DFT results

L11 NiCu, -1% equibiaxial strain in (0001) | PBEsol | Fermi velocity averaged over the Fermi surface: 3.646 10⁵ m/s | largest local magnetic moment (spin contribution): 0.088 μB | energy difference ΔE with respect to the unstrained lattice: 2.939 meV atom⁻¹ | average in-plane stress (tensile positive): -4.340 GPa
ZrN [P6₃/mmc] | r²SCAN+rVV10 (remark: doubtful) | Fermi velocity averaged over the Fermi surface: 4.632 10⁵ m/s